hydroxylated α-cristobalite SiO2(101) (single silanols, 4.9 OH/nm²), band of the O-H stretch of hydrogen-bonded OH bonded to Si (one mode per cell) at the reacting site after the step O-MoCl3(OH)* + H2O → O-MoCl2(OH)2* + HCl (earlier: MoCl5 binds at O-H and loses Cl as HCl, then H2O replaces the grafted group's Cl with OH, releasing HCl), cell area 1.6 nm² by r2SCAN+rVV10 (remark: the product may have lower forms) → d_avg of the bonds involved in the stretching mode 0.973 Å, bond-parallel Cartesian force constant k_∥ between the two bonded atoms 43.8 eV/Å², H-bond length d(H···O) 1.88 Å
In2O3 in the amorphous phase, In atom (with a share of the trapped electrons; neighbours O at 2.09, 2.14, 2.14 and 2.28 Å; nearest metal In at 3.08 Å; 1.81 Å from the defect) at an O vacancy with one H 3.8 Å away (charge -1; as H on metal; the missing O was bonded to 3 In; the metals nearest to the vacant site are In at 1.8 Å, In at 1.9 Å, In at 2.2 Å, In at 3.5 Å and In at 3.5 Å) by LAK ΔSCF on r2SCAN geometries (remark: not checked against measurements; a learned potential made the glass; it may ionize in a larger cell; metals trap two of the electrons, and in HSE06 such forms are almost never as stable as charge +1; without the cell's charged background, about 0.2 eV higher per unit of positive charge) → ΔBE(In 3d) relative to the In mean in the defect-free film -0.25 eV
hexagonal GaN, pair made of P replacing N and Be replacing Ga, charge 0, spin 1/2, about Cs symmetry, nucleus: N with 1 Be at 1.74 Å and 3 Ga at 1.94 to 1.97 Å, 3.02 Å from the atom with the most spin by PBEsol on HSE06 geometries (remark: the sign means little, as η is near 1) → ¹⁴N quadrupole coupling constant e²qQ/h -0.91 MHz
TiSi2 (Cmcm), free-standing 1.07 nm thick (001) film, 6-layer slab at 300 K, current in the [1-10] direction by RPBE on rescaled r2SCAN geometries (remark: not checked against measurements) → conductance per unit width in the ballistic limit (Fermi energy shifted by -0.2 eV) 5.70 G₀/nm, conductance per unit width in the ballistic limit (Fermi energy shifted by -0.1 eV) 4.71 G₀/nm, conductance per unit width in the ballistic limit (Fermi energy shifted by +0.1 eV) 3.27 G₀/nm, conductance per unit width in the ballistic limit (Fermi energy shifted by +0.2 eV) 3.31 G₀/nm
GaAl3P4 (P-43m), N in an interstitial position, alloy with ordered site occupancies by DD-RSH-CAM (remark: a lower state may be missing; a charge may not be stable; this method missed its lab check) → (2+/+) thermodynamic transition level above the valence band edge 0.22 eV, (2+/+) thermodynamic transition level below the conduction band edge 2.24 eV
amorphous oxide with a metal composition of In:Ga:Zn = 2:1:2, Zn atom (bonded to 4 O at 1.92 to 2.13 Å), defect-free quenched configuration #7 by r2SCAN with semicore states (remark: such values missed their lab check; a learned potential made the glass) → ⁶⁷Zn quadrupolar coupling constant C_Q 27.3 MHz
perovskite LaLuO3, (110) film at +2% biaxial strain, space group Pnma, pseudocubic axes a ≤ b by PBEsol (remark: not checked against measurements) → lattice constant a 4.128 Å, length of lattice vector b 4.128 Å, c lattice parameter 4.221 Å, V_f.u. 71.84 Å³, average bond angle at anions shared by neighboring octahedra 142.2 degrees, maximum deviation of the cell angles from 90° 2.6 degrees
zinc-blende ZnS, interstitial Br (Br(i)) diffusion, path: the lowest for long-range travel, charge +1 by r2SCAN (remark: not checked against measurements) → migration barrier at a hydrostatic volumetric strain of -1.5% 0.837 eV, migration barrier at a hydrostatic volumetric strain of +1.5% 0.860 eV, activation energy for migration in the most favorable orientation, (001) biaxial strain of -2% 0.812 eV, activation energy for migration in the most favorable orientation, (001) biaxial strain of +2% 0.876 eV, migration energy at -1% strain under uniaxial stress along [110], most favorable orientation 0.869 eV, migration energy at +1% strain under uniaxial stress along [110], most favorable orientation 0.876 eV
O diffusion into the Cu(111) surface, adsorbed oxygen at 5.9 atoms per nm² (3 per cell), only the most loosely bound atom leaving the adlayer, from its most favorable surface site to its most favorable site at most 2.15 Å below the surface by r2SCAN+rVV10 + harmonic transition-state theory on rescaled rev-vdW-DF2 geometries and vibrations (remark: not checked against measurements; rough, as the saddle is mainly a motion of other atoms; the saddle leads to a state with another adatom moved) → lg(k/s⁻¹) at 200 °C 1.3, lg(k/s⁻¹) at 300 °C 3.4, lg(k/s⁻¹) at 400 °C 4.9
Se-doped In2O3 (Ia-3, 6.25% of In sites substituted, 1.9×10²¹ cm⁻³), charge-neutral periodic doping, site bonded to 6 oxygen atoms, cell fixed to the undoped r2SCAN lattice, dopant site symmetry 1, no spin-orbit interaction by r2SCAN (remark: the same calculation in HSE06 missed its lab check; another form is close in energy, and other methods may prefer it) → E_F relative to the VB edge 3.333 eV, upward shift of the absorption onset energy 1.711 eV, electron Drude effective mass 0.524 m0, ω_p (unscreened) 2.24 eV
GeS2 glass, one HF molecule, site of lowest insertion energy in one supercell, nearest atom of the unperturbed glass 3.19 Å from its center, tightest contact H–S 2.21 Å by r2SCAN+rVV10 (remark: not checked against measurements; a learned potential made the glass) → gas insertion energy E_ins (w.r.t. the free gas, negative for binding) -0.48 eV, ZPE correction to the solution energy 0.05 eV
Rh(CH2CHCH2)(CO)2 + In(CH3)3 → Rh(CH3)(CO)2 + In(CH2CHCH2)(CH3)2 (gas-phase ligand exchange) by transition-state theory with Eckart tunneling on PBE0-D3(BJ)//ωB97X-D3(BJ) (remark: not checked against measurements; in ωB97M-V at 300 °C it's limited by the products' separation, so only an upper bound) → log10 of the bimolecular rate constant in cm³/(molecule·s) at 100 °C (high-pressure limit) -30.2, log10 of the bimolecular rate constant in cm³/(molecule·s) at 200 °C (high-pressure limit) -25.6, log10 of the bimolecular rate constant in cm³/(molecule·s) at 300 °C (high-pressure limit) -22.5, log10 of the bimolecular rate constant in cm³/(molecule·s) at 400 °C (high-pressure limit) -20.5